FeCoGa (I4mm)
functional: SevenNet-0 (machine-learned potential)
remark: doubtful: it relaxed to a cell whose proportions differ from the given one's by over 8%
average volume per atom: 12.1 Å^3/atom

Pt₃Al₄ (R3̄m)
functional: vdW-DF-C09
electronic density of states near the Fermi level (within about 0.2 eV): 0.365 states/eV per atom

CoCuSb (F4̄3m)
functional: LDA
average volume per atom: 15.8 Å^3/atom

HfZr5GaSb2 (Amm2), -3% biaxial strain in the (001) plane
functional: HISS+SOC
calculated band gap: 0.00 eV

ScV₂Al₄ (I4/mmm), at 8 GPa
functional: GGA-PBEsol
average volume per atom: 14.8 Å^3/atom

CoPdNi (Imm2), (001) plane strained biaxially by +1.6%
functional: EAM (force field)
energy relative to the unstrained structure: 4.547 meV atom⁻¹
average in-plane stress (tensile positive): 3.603 GPa

Ta₃Pd₂ (I4/mmm)
functional: AM05
calculated band gap: 0.00 eV

Ba₄CoAu (C2/m)
functional: GGA-PBEsol
average volume per atom: 41.6 Å^3/atom